Q: What does DFT-r2SCAN give for an O atom (bonded to 2 Ga and 1 Zn; 3.11 Å from the defect) at interstitial H (charge +1; as a hydroxyl; nearest metals Ga at 2.4 Å, In at 2.6 Å, Zn at 2.8 Å, Ga at 3.2 Å and Zn at 3.3 Å) in a-InGaZnO4 (low density, 4.75 g/cc) (remark: not checked against measurements; a learned potential made the glass; without the cell's charged background, about 0.2 eV higher per unit of positive charge; with the core hole its sign may differ)?
A: The initial-state contribution to the O 1s binding energy shift from the average over O atoms in the defect-free film is 0.23 eV and the initial-state chemical shift of the O 1s XPS binding energy from the same atom's defect-free value is 0.08 eV.